* PbSe3 (P21/m), (100) surface, ending in Se over Se and Pb, from the bulk band edges: HSE electron affinity (EA) 4.60 eV